DFT results

Task: estimate the SevenNet-l3i5+D3(BJ) (machine-learned potential) result for C16H22Br6F2As2Sn in P-1.
Answer: G_Hill 3.63 GPa, polycrystalline Young's modulus (Hill) 9.54 GPa and Voigt-Reuss-Hill Poisson ratio ν_VRH 0.314